r2SCAN predicts that ScCuZnGa [F-43m] has a density ρ of 6.70 g/cm³, a formation energy ΔE_cp relative to the most competing phases of 120 meV per atom, a crystal binding energy relative to isolated atoms of 3.41 eV per atom and a N(E_F) of 0.27 per eV per atom. HSE06 predicts that LuGeF7 [#176] has a calculated E_g (direct) of 8.27 eV. HSE06 gives vacancy-ordered double perovskite cesium tellurium bromide a calculated E_g (direct) of 2.81 eV. phonons alone in PBEsol, at 300 K gives LaYS2 [R-3m] a 300 K mean free path of conduction electrons of 8.0 nm. r2SCAN gives Nb4MoTe4 [I4/m] a magnetization M of 0.00 Bohr magnetons per atom. r2SCAN predicts that Zr2TiN3 [P-3m1] has a density ρ of 6.72 g/cm³, a formation energy ΔE_cp relative to the most competing phases of 44 meV per atom, a crystal binding energy relative to isolated atoms of 6.97 eV per atom and a N(E_F) of 0.35 per eV per atom. r2SCAN+rVV10 predicts that ordered BiI0.5Br0.5 [#12] has a DOS effective mass of electrons m_de of 0.20 m_e, a m*_e along the lightest axis of 0.15 m_e, an effective electron mass m_n* in the direction of largest mass of 0.30 m_e, a splitting between the lowest and next conduction bands at the conduction band minimum of 0.26 eV, a m*_DOS,h of 0.42 m_e and a minimum eigenvalue of the hole effective-mass tensor of 0.26 m_e. r2SCAN predicts that LiCdInO3 [C2/c] has an E_form of -1.69 eV per atom.